Y3InN (Pm-3m, No. 221), +0.75% biaxial strain in the (001) plane | DFT (r2SCAN) | ρ_calc 5.835 g/cm3 | average nearest-neighbour interatomic distance 2.609 angstrom | shortest Y–neighbor distance in the first coordination shell 2.396 angstrom | distance from Y to its farthest first-shell neighbor 2.423 angstrom | lattice strain perpendicular to the (001) planes -0.358 %
CsSnH2Br (Cm, No. 8) | DFT (PBEsol) | ρ_calc 3.945 g/cm3 | average nearest-neighbour interatomic distance 2.290 angstrom | a-axis lattice constant 7.094 angstrom | cell length b 7.082 angstrom | lattice parameter c 5.810 angstrom | conventional-cell β 105.8 degrees
WTa2 (P-1, No. 2) | DFT (r2SCAN) | ρ_calc 17.56 g/cm3 | average nearest-neighbour interatomic distance 2.768 angstrom | a-axis lattice constant 2.839 angstrom | cell length b 5.370 angstrom | lattice parameter c 7.083 angstrom | mean distance between the tantalum site and the 8 closest atoms 2.823 angstrom
La3Zn3Si2Ge (R32, No. 155) | DFT (r2SCAN) | ρ_calc 5.997 g/cm3 | average nearest-neighbour interatomic distance 2.711 angstrom | a-axis lattice constant 7.325 angstrom | lattice parameter c 13.26 angstrom | mean interatomic distance between silicon and its 3 nearest neighbouring atoms 2.423 angstrom | mean interatomic distance between germanium and its 3 nearest neighbouring atoms 2.479 angstrom
Ba2TiOS3 (Immm, No. 71) | DFT (r2SCAN) | ρ_calc 4.561 g/cm3 | average nearest-neighbour interatomic distance 2.517 angstrom | a-axis lattice constant 3.979 angstrom | cell length b 4.935 angstrom | lattice parameter c 16.12 angstrom | mean distance between the titanium site and the 2 closest atoms 1.990 angstrom
BaCaAlAu2 (I-4m2, No. 119) | DFT (r2SCAN) | ρ_calc 7.492 g/cm3 | average nearest-neighbour interatomic distance 3.001 angstrom | a-axis lattice constant 4.583 angstrom | lattice parameter c 12.63 angstrom | mean distance between the aluminum site and the 8 closest atoms 3.053 angstrom
Sr2Zn3Al (P-6m2, No. 187) | DFT (r2SCAN) | ρ_calc 4.338 g/cm3 | average nearest-neighbour interatomic distance 2.879 angstrom | a-axis lattice constant 4.567 angstrom | lattice parameter c 8.439 angstrom | mean distance between the zinc site and the 3 closest atoms 2.637 angstrom
CdZn3Pb2O8 (R-3m, No. 166) | DFT (r2SCAN) | ρ_calc 7.907 g/cm3 | average nearest-neighbour interatomic distance 2.104 angstrom | a-axis lattice constant 6.315 angstrom | lattice parameter c 15.52 angstrom | mean distance between the lead site and the 4 closest atoms 2.094 angstrom
Mg4Sb5As3 (P1, No. 1) | DFT (r2SCAN) | ρ_calc 3.990 g/cm3 | average nearest-neighbour interatomic distance 2.634 angstrom | a-axis lattice constant 5.981 angstrom | cell length b 6.012 angstrom | lattice parameter c 10.77 angstrom | mean interatomic distance between antimony and its 4 nearest neighbouring atoms 2.773 angstrom
L12-ordered Au3Cu, -1% biaxial strain in the (110) plane | DFT (r2SCAN) | ρ_calc 16.95 g/cm3 | average nearest-neighbour interatomic distance 2.808 angstrom | shortest Au–neighbor distance in the first coordination shell 2.808 angstrom | distance from Au to its farthest first-shell neighbor 2.876 angstrom | lattice strain perpendicular to the (110) planes 1.401 %
FrTl2TaO4 (I-42m, No. 121) | hybrid DFT (HSE06) | ρ_calc 7.726 g/cm3 | average nearest-neighbour interatomic distance 2.264 angstrom | a-axis lattice constant 6.705 angstrom | lattice parameter c 8.383 angstrom | mean distance between the thallium site and the 4 closest atoms 2.722 angstrom
Rb2TiCl4Br2 (I4/mmm) | hybrid DFT (HSE06) | ρ_calc 3.095 g/cm3 | average nearest-neighbour interatomic distance 2.670 angstrom | a-axis lattice constant 7.319 angstrom | lattice parameter c 10.42 angstrom | mean distance between the titanium site and the 6 closest atoms 2.397 angstrom
Li2Zn3Al (R-3m, No. 166) | DFT (r2SCAN) | ρ_calc 4.151 g/cm3 | average nearest-neighbour interatomic distance 2.699 angstrom | a-axis lattice constant 5.101 angstrom | lattice parameter c 12.62 angstrom | mean distance between the lithium site and the 16 closest atoms 3.034 angstrom
Ga2Al2NSb3 (R3m, No. 160) | DFT (r2SCAN) | ρ_calc 4.824 g/cm3 | average nearest-neighbour interatomic distance 2.384 angstrom | a-axis lattice constant 4.122 angstrom | lattice parameter c 40.18 angstrom | mean distance between the nitrogen site and the 4 closest atoms 2.280 angstrom
LaNi2Al3 (P6/mmm, No. 191) | DFT (r2SCAN) | ρ_calc 5.545 g/cm3 | average nearest-neighbour interatomic distance 2.638 angstrom | a-axis lattice constant 5.378 angstrom | lattice parameter c 4.031 angstrom | mean distance between the nickel site and the 6 closest atoms 2.544 angstrom
Sn4CGe3 (Amm2) | DFT (r2SCAN) | ρ_calc 5.680 g/cm3 | average nearest-neighbour interatomic distance 2.451 angstrom | a-axis lattice constant 4.144 angstrom | cell length b 8.454 angstrom | lattice parameter c 11.76 angstrom | ⟨dNN⟩ for Sn 2.461 angstrom
Sr3FeCu2O6 (C2/m) | DFT (PBEsol) | ρ_calc 5.767 g/cm3 | average nearest-neighbour interatomic distance 2.066 angstrom | a-axis lattice constant 8.782 angstrom | cell length b 5.506 angstrom | lattice parameter c 6.500 angstrom | conventional-cell β 96.98 degrees
Li6AgAuO2 (P-6m2, No. 187) | hybrid DFT (HSE06) | ρ_calc 4.032 g/cm3 | average nearest-neighbour interatomic distance 2.075 angstrom | a-axis lattice constant 5.848 angstrom | lattice parameter c 5.264 angstrom | mean distance between the lithium site and the 2 closest atoms 1.857 angstrom
Cu8PdPt (P4/m, No. 83) | DFT (r2SCAN) | ρ_calc 10.96 g/cm3 | average nearest-neighbour interatomic distance 2.532 angstrom | a-axis lattice constant 5.761 angstrom | lattice parameter c 3.696 angstrom | mean distance between the copper site and the 12 closest atoms 2.586 angstrom
Ag2AuTlTiS4 (P-42m, No. 111) | DFT (r2SCAN) | ρ_calc 5.716 g/cm3 | average nearest-neighbour interatomic distance 2.464 angstrom | a-axis lattice constant 6.206 angstrom | lattice parameter c 5.982 angstrom | mean interatomic distance between silver and its 4 nearest neighbouring atoms 2.575 angstrom | mean interatomic distance between gold and its 4 nearest neighbouring atoms 2.526 angstrom
Lu2Pt2Al (Immm, No. 71) | DFT (r2SCAN) | ρ_calc 12.90 g/cm3 | average nearest-neighbour interatomic distance 2.700 angstrom | a-axis lattice constant 4.232 angstrom | cell length b 5.582 angstrom | lattice parameter c 8.361 angstrom | mean distance between the platinum site and the 10 closest atoms 2.855 angstrom
Cs3F2Br (P-3m1, No. 164) | DFT (r2SCAN) | ρ_calc 4.344 g/cm3 | average nearest-neighbour interatomic distance 3.138 angstrom | a-axis lattice constant 4.491 angstrom | lattice parameter c 11.31 angstrom | mean distance between the bromine site and the 6 closest atoms 3.545 angstrom
TiFeNiAl (F-43m, No. 216), +3% biaxial strain in the (001) plane | DFT (r2SCAN) | ρ_calc 6.103 g/cm3 | average nearest-neighbour interatomic distance 2.559 angstrom | shortest Al–neighbor distance in the first coordination shell 2.559 angstrom | distance from Al to its farthest first-shell neighbor 2.559 angstrom | lattice strain perpendicular to the (001) planes -2.360 %
LaPtPb3 (I4mm, No. 107) | DFT (r2SCAN) | ρ_calc 11.06 g/cm3 | average nearest-neighbour interatomic distance 2.851 angstrom | a-axis lattice constant 5.083 angstrom | lattice parameter c 11.11 angstrom | mean distance between the Pb site and its first-shell neighbors 3.003 angstrom